DFT results

According to r2SCAN+rVV10, hexagonal LaCu2(10-11) on top of tetragonal W2B(001) has a work of separation of 3.33 J/m², a shortest distance across of 2.56 Å and a contact potential of -2.03 eV.
According to r2SCAN+rVV10, hexagonal V2AlC(0001) on top of orthorhombic Cu2CdGeS4(010) has a shortest distance across of 2.26 Å and an interface dipole of -0.00691 eV.
At the r2SCAN+rVV10 with HSE06 band edges level, the hexagonal NbSi2(10-10)/tetragonal AgInSe2(101) interface (remark: this method failed a lab check: a barrier's change between two metals on one substrate) shows an electron barrier of -0.0220 eV and a hole barrier of 0.905 eV.
According to r2SCAN+rVV10, tetragonal Mo5Si3(110) on top of hexagonal BN(0001) (remark: this method failed a lab check: work of separation) has a work of separation of 0.429 J/m².